First-principles data

Task: estimate the DFT-r2SCAN result for hexagonal GaO$_3$Y (P6$_3$cm).
Answer: DOS effective mass of electrons m$_{de}$ 0.41 m_e, DOS effective mass m$_d$* for holes 13.33 m_e, smallest vertical gap to the next band up among states near the conduction band edge 0.94 eV, lightest principal electron mass 0.39 m_e, m*$_e$ along the heaviest axis 0.46 m_e and magnitude of the exchange splitting of the conduction band edge 0.00 eV

Q: What does a calculation of effective masses (r2SCAN on HSE06's structure, without spin-orbit coupling) give for As$_{14}$MoO$_{24}$ (P1)?
A: The DOS effective mass of electrons m$_{de}$ is 9.16 m_e, the DOS effective mass m$_d$* for holes is 18.69 m_e, the smallest vertical gap to the next band up among states near the conduction band edge is 0.16 eV, the lightest principal electron mass is 20.93 m_e, the magnitude of the exchange splitting of the conduction band edge is 0.00 eV and the energy of the next band above the CBM at the same k-point, relative to the CBM is 0.26 eV.

Q: What does DFT-r2SCAN give for Mg5(AsO4)3F (P63/m)?
A: The DOS effective mass of electrons m$_{de}$ is 0.43 m_e, the DOS effective mass m$_d$* for holes is 12.10 m_e, the smallest vertical gap to the next band up among states near the conduction band edge is 1.86 eV, the lightest principal electron mass is 0.41 m_e, the m*$_e$ along the heaviest axis is 0.49 m_e and the magnitude of the exchange splitting of the conduction band edge is 0.00 eV.

Q: What does r2SCAN+rVV10 give for In$_4$Se$_3$ (Pnnm)?
A: The DOS effective mass of electrons m$_{de}$ is 0.21 m_e, the DOS effective mass m$_d$* for holes is 0.52 m_e, the smallest vertical gap to the next band up among states near the conduction band edge is 0.14 eV, the lightest principal electron mass is 0.15 m_e, the m*$_e$ along the heaviest axis is 0.19 m_e and the magnitude of the exchange splitting of the conduction band edge is 0.00 eV.

Task: estimate the DFT-r2SCAN result for Al$_5$In$_3$O$_{12}$ (Ia$\bar{3}$d).
Answer: DOS effective mass of electrons m$_{de}$ 0.31 m_e, DOS effective mass m$_d$* for holes 20.91 m_e, smallest vertical gap to the next band up among states near the conduction band edge 1.91 eV, lightest principal electron mass 0.31 m_e, m*$_e$ along the heaviest axis 0.31 m_e and magnitude of the exchange splitting of the conduction band edge 0.00 eV

Task: estimate the r2SCAN+rVV10 result for CsHgI$_3$ (C2/m).
Answer: DOS effective mass of electrons m$_{de}$ 0.42 m_e, DOS effective mass m$_d$* for holes 1.16 m_e, smallest vertical gap to the next band up among states near the conduction band edge 0.19 eV, lightest principal electron mass 0.28 m_e, m*$_e$ along the heaviest axis 0.75 m_e and magnitude of the exchange splitting of the conduction band edge 0.00 eV

Q: What does r2SCAN+rVV10 give for InLa$_3$Te$_6$ (Pnnm)?
A: The DOS effective mass of electrons m$_{de}$ is 0.90 m_e, the DOS effective mass m$_d$* for holes is 1.58 m_e, the smallest vertical gap to the next band up among states near the conduction band edge is 0.00 eV, the lightest principal electron mass is 0.28 m_e, the m*$_e$ along the heaviest axis is 4.15 m_e and the magnitude of the exchange splitting of the conduction band edge is 0.00 eV.

Task: estimate the a calculation of effective masses (r2SCAN on HSE06's structure, without spin-orbit coupling) result for Mg$_3$S$_2$Se (Cc).
Answer: DOS effective mass of electrons m$_{de}$ 0.26 m_e, DOS effective mass m$_d$* for holes 4.41 m_e, average effective mass of holes 1.77 m_e, smallest vertical gap to the next band up among states near the conduction band edge 1.47 eV, lightest principal electron mass 0.26 m_e and m*$_e$ along the heaviest axis 0.26 m_e

Q: What does r2SCAN, without spin-orbit coupling, at 300 K give for CuPt-ordered AsGa$_2$P?
A: The DOS effective mass of electrons m$_{de}$ is 0.19 m_e and the DOS effective mass m$_d$* for holes is 0.90 m_e.

Task: estimate the a calculation of effective masses (r2SCAN on HSE06's structure, without spin-orbit coupling) result for CuPt-ordered AlAs$_2$Ga.
Answer: DOS effective mass of electrons m$_{de}$ 0.09 m_e, DOS effective mass m$_d$* for holes 1.33 m_e, average effective mass of holes 0.44 m_e, smallest vertical gap to the next band up among states near the conduction band edge 1.10 eV, lightest principal electron mass 0.08 m_e and m*$_e$ along the heaviest axis 0.15 m_e

Q: What does DFT-r2SCAN give for Ca2V2O7 (P-1)?
A: The DOS effective mass of electrons m$_{de}$ is 25.62 m_e, the DOS effective mass m$_d$* for holes is 6.18 m_e, the smallest vertical gap to the next band up among states near the conduction band edge is 0.05 eV, the lightest principal electron mass is 49.25 m_e, the magnitude of the exchange splitting of the conduction band edge is 0.00 eV and the energy of the next band above the CBM at the same k-point, relative to the CBM is 0.14 eV.

Task: estimate the r2SCAN+rVV10 result for BaY2O4 (Pnma).
Answer: DOS effective mass of electrons m$_{de}$ 0.73 m_e, DOS effective mass m$_d$* for holes 3.46 m_e, smallest vertical gap to the next band up among states near the conduction band edge 0.40 eV, lightest principal electron mass 0.40 m_e, m*$_e$ along the heaviest axis 1.15 m_e and magnitude of the exchange splitting of the conduction band edge 0.00 eV

Task: estimate the r2SCAN+rVV10 result for Cs3Sn2I7 (I4/mmm).
Answer: DOS effective mass of electrons m$_{de}$ 0.75 m_e, DOS effective mass m$_d$* for holes 0.36 m_e, smallest vertical gap to the next band up among states near the conduction band edge 0.00 eV, lightest principal electron mass 0.13 m_e, m*$_e$ along the heaviest axis 12.71 m_e and magnitude of the exchange splitting of the conduction band edge 0.00 eV

Q: What does DFT-r2SCAN give for YScS3 (Pnma)?
A: The DOS effective mass of electrons m$_{de}$ is 2.41 m_e, the DOS effective mass m$_d$* for holes is 0.86 m_e, the smallest vertical gap to the next band up among states near the conduction band edge is 0.00 eV, the lightest principal electron mass is 0.93 m_e, the m*$_e$ along the heaviest axis is 2.36 m_e and the magnitude of the exchange splitting of the conduction band edge is 0.00 eV.

Q: What does a calculation of effective masses (r2SCAN on HSE06+D3's structure, without spin-orbit coupling) give for Ga2S5 (C2/c)?
A: The DOS effective mass of electrons m$_{de}$ is 0.95 m_e, the DOS effective mass m$_d$* for holes is 2.20 m_e, the average effective mass of holes is 1.29 m_e, the smallest vertical gap to the next band up among states near the conduction band edge is 0.00 eV, the lightest principal electron mass is 0.22 m_e and the m*$_e$ along the heaviest axis is 16.56 m_e.

Task: estimate the DFT-r2SCAN result for laurionite-type HIOPb.
Answer: DOS effective mass of electrons m$_{de}$ 1.31 m_e, DOS effective mass m$_d$* for holes 2.72 m_e, smallest vertical gap to the next band up among states near the conduction band edge 0.00 eV, lightest principal electron mass 0.38 m_e, m*$_e$ along the heaviest axis 2.82 m_e and magnitude of the exchange splitting of the conduction band edge 0.00 eV